Computed values

At the r²SCAN level, V_N⁰ (site 1 of 2) in AlScN₂ [Pna2₁] (32-atom cell) shows a net spin magnetization integrated over the cell of 1 Bohr magnetons and a maximum local spin moment of 0.121 Bohr magnetons. At the PBE level, Tl₆TeO₆ [R3̄] shows an average volume per atom of 23.5 Å³/atom. At the r²SCAN level, ZnMgO₂ [Pm] shows a mean separation ⟨d⟩ between zinc and its 4 closest neighbors of 1.981 Å. According to PBE, Al_Sn in Sn₂Ir [Fm3̄m] (1 in 16) (remark: doubtful: it includes the strain energy of another functional's geometry) has an energy of substitution of -0.41 eV. According to MACE-MPA-0 (machine-learned potential), TiTaO4 [I-4m2] (remark: without LO-TO splitting) has a maximum zone-center phonon frequency (no LO-TO splitting) of 484 cm⁻¹. At the r²SCAN level, a neutral Ge vacancy (next to 4 Ge) in SnGe3 [P3m1] (36-atom cell) shows a D(E) averaged from about 0.4 eV below to about 0.4 eV above E_F of 0.169 states/eV per atom. According to SCAN, BiCuOTe [P4/nmm] has a D(E) averaged from about 0.4 eV below to about 0.4 eV above E_F of 0.125 states/eV per atom. At the SCAN level, C_N (site 3 of 3) in Sc₂YN₃ [P3̄m1] (16.7% C) (remark: doubtful) shows a net spin magnetization integrated over the cell of 0.109 Bohr magnetons and a maximum local spin moment of 0.045 Bohr magnetons. At the PBE level, Ni₂GeSi [Pmc2₁] shows an a of 3.406 Å, a lattice constant b of 5.752 Å, a lattice constant c of 5.300 Å, a density of 6.976 g/cm^3, an avg. NN distance r_NN of 2.319 Å and a minimum interatomic distance of 2.292 Å. At the PBEsol level, Bi_V in VTiHf₂N₄ [P2/m] (1 in 4) (remark: doubtful: it includes the strain energy of another functional's geometry) shows an energy of substitution of 7.27 eV. At the r²SCAN level, Mg_In (site 2 of 2) in GaIn₅N₆ [P31m] (1 in 15) shows an a of 6.026 Å, a lattice constant c of 5.617 Å, an avg. dopant–NN distance (4 neighbors) of 2.124 Å and a lattice volume change on a per-atom basis of -0.873 %. At the LDA level, Pt₃Se₄Te₂ [P3m1] (remark: doubtful: it includes the strain energy of another functional's geometry) shows an enthalpy of formation of -0.40 eV per atom. According to RPBE+D3, the (112̄0) trisodium nitride surface [P6/mmm] (6.6 Å film) (remark: doubtful: it includes the strain energy of another functional's geometry) has a surface energy per unit area of 0.55 J/m^2. According to LDA, Zn₂Cd₂TeSe₃ [R3m] has a calculated band gap of 0.00 eV. According to PET-OMat-S (machine-learned potential), cubic aluminum monophosphide has an average volume per atom of 20.9 Å³/atom. At the r²SCAN level, a neutral Mo vacancy in MoAl5 [R-3c] (48-atom cell) shows a D(E) averaged from about 0.4 eV below to about 0.4 eV above E_F of 0.258 states/eV per atom. According to LDA, the (001) BiCdS₂Cl surface [Pnma] (18.8 Å film) has an ionization energy of 5.28 eV. At the r²SCAN level, the (010) orthorhombic copper germanium selenide surface [Imm2] (11.9 Å film) (remark: doubtful) shows a D(E) averaged from about 0.2 eV below to about 0.2 eV above E_F of 0.117 states/eV per atom. At the PBEsol level, Nb2Mo2CN3 [P3m1] shows an a of 2.884 Å and a lattice constant c of 11.46 Å. According to LDA, the (100) ZnPtZr₄ surface [C2/m] (10.7 Å film) has a workfunction of 4.06 eV. At the SevenNet-0 (machine-learned potential) level, Mg2Ag [I4/mmm] shows a frequency of the lowest Γ-point optical mode (negative values denote imaginary frequencies) of 143.2 cm⁻¹. At the HSE06@PBE level, the (110) surface of CaHF [F-43m] (7.7 Å film) shows a calculated minimum direct band gap of 5.277 eV. According to r²SCAN, the (100) cotunnite-type barium dihydride surface (6.6 Å film) has an electron affinity of 1.83 eV. At the PBEsol level, the (100) dimanganese arsenide surface [P4/nmm] (5.3 Å film) shows a surface energy per unit area of 1.72 J/m^2.